According to r²SCAN+rVV10 with HSE06 band edges, PbS (100) on top of Al4CO4 (010) has a valence offset (film less substrate) of 3.34 eV and a conduction offset (film less substrate) of -1.43 eV.